First-principles data

vanadium (V) (Im-3m), vacancy-trapped fluorine, F adjacent to 5 V; PBEsol on rescaled r²SCAN geometries (remark: not checked against measurements; run without spin, though r2SCAN would give the crystal moments); binding energy of interstitial fluorine to the vacancy excluding ZPE (positive for attraction): 1.45 eV; F–vacancy binding energy (relative to interstitial F, positive for attraction, with r2SCAN ZPE correction): 1.46 eV
IrSi (Pnma), F trapped at a vacancy of Ir, F next to 1 Si and 1 Ir; RPBE on rescaled r²SCAN geometries (remark: not checked against measurements); binding energy of interstitial fluorine to the vacancy excluding ZPE (positive for attraction): 2.30 eV; F–vacancy binding energy (relative to interstitial F, positive for attraction, with r2SCAN ZPE correction): 2.29 eV